Computed values

formula & space group & case & method & result \\
\hline
Hf2 Ta1 W3 & R-3m & (11-26) surface plane & r²SCAN & surface energy per unit area 3.15 J/m^2 \\
Mg6Cd6PbSn11P24 & C2 & - & HSEsol & theoretical bandgap 1.59 eV \\